Calculated properties

LAK gives an In_Ge center in cubic Sc4Ge3 (scandium germanide) (space group I-43d, No. 220) (1-in-12 replacement) (remark: doubtful: it includes the strain energy of another functional's geometry) an energy of substitution of 1.54 eV.

GGA-PBEsol gives a neutral Cu vacancy in MgCu2SbS4 (space group I-42m) (32-atom cell, from the pure elements) an E_form of 0.60 eV.

HSE predicts that the (010) surface of Co2Hf3Ge4 (space group C2/m) (4.0 Å film) (remark: doubtful: it includes the strain energy of another functional's geometry) has an E_surf of 1.61 J m-2.

r²SCAN gives the (110) facet of cubic Ra2LaOsO6 (radium lanthanum osmium oxide) (space group Fm-3m, No. 225) (d_slab = 6.1 Å) (remark: not the ground state) a maximum local spin moment of 1.384 μ_B.

r²SCAN+D3(BJ)-ATM gives a Li_Ag center in tetragonal Ag-Cu-Zn compound AgCu5Zn4 (space group P4/mmm, No. 123) (1-in-4 replacement) a DOS within ~0.4 eV of E_F of 0.252 states/eV per atom.

HSE predicts that a (100)-oriented film of Rh-Co-Pt compound RhCo2Pt (~7 Å thick, outermost Co replaced by Al) has a magnetic moment of 0.75 μB per atom.

WC predicts that Cu3Au-type Pt3Ti has a DOS within ~0.4 eV of E_F of 0.779 states/eV per atom.

r²SCAN predicts that the (110) surface of Hf2ZrCo3 (space group P4/mmm) (6.6 Å film) has a DOS within ~0.2 eV of E_F of 0.661 states/eV per atom, a DOS spin polarization near E_F of -18.24 % and a maximum local spin moment of 1.402 μ_B.

N12-SX predicts that tetragonal KLi2F3 (potassium lithium fluoride) (space group I4/mmm, No. 139) has a calculated smallest valence-to-conduction band gap at the same k-point of 9.586 eV and a directional harmonic mean hole mass ⟨1/m_h*⟩⁻¹ of 2.178 m₀.

PBE0-1/3 predicts that a Se_i^{0} center in triclinic ordered GaTe0.375Se0.125S0.5 (space group P1, No. 1) (32-atom simulation cell) has a calculated largest energy gap near the Fermi level of 2.563 eV and a calculated ε(lowest unoccupied) − ε(highest occupied) of 2.563 eV.

HSE12 predicts that an isolated sheet of rhombohedral ScBr3 (scandium bromide) (space group R-3, No. 148) (1-layer slab) has a calculated VBM–CBM gap of 4.79 eV. Experiment gives bulk ScBr3 (R-3) an optical gap of 3.5 eV (p to d band edge, approximate, optical absorption).

r²SCAN predicts that Nb substituting for Ti in corundum-type Ti2O3 (space group R-3c) (1 in 16) has an energy of substitution of 2.28 eV.